Simulation summary

With SCAN, we obtain for ZrSn3Si4S2O14 in Pm (remark: doubtful: it includes the strain energy of another functional's geometry) an enthalpy of mixing ΔH<sub>mix</sub> from the Cm end members Zr<sub>2</sub>Si<sub>2</sub>SO<sub>7</sub> and Sn<sub>2</sub>Si<sub>2</sub>SO<sub>7</sub> of -13.82 meV atom⁻¹.